Q: What does r²SCAN+rVV10 give for S2SeTlU (space group Pmmn)?
A: The quadrupole coupling size (S) is 1.32 MHz and the highest NQR line (S) is 0.661 MHz.

Task: estimate the DFT (r2SCAN) result for BaTiOF4 (space group Pbcm).
Answer: quadrupole coupling size (Ti) 7.99 MHz, highest NQR line (Ti) 1.60 MHz, field gradient Vzz (O) 1.30 ×10²¹ V/m², field gradient's asymmetry (O) 0.08, quadrupole coupling size (O) 0.805 MHz and highest NQR line (O) 0.241 MHz

Q: What does DFT (r2SCAN) give for HfRhScZn (space group P4mm)?
A: The quadrupole coupling size (Hf) is 351 MHz, the highest NQR line (Hf) is 75.2 MHz, the field gradient Vzz (Rh) is -3.73 ×10²¹ V/m², the field gradient's asymmetry (Rh) is 0.00, the field gradient Vzz (Zn) is 2.46 ×10²¹ V/m² and the field gradient's asymmetry (Zn) is 0.00.

Task: estimate the DFT (r2SCAN) result for AlGaZn3 (space group P6_3mc).
Answer: quadrupole coupling size (Al) 0.905 MHz and highest NQR line (Al) 0.272 MHz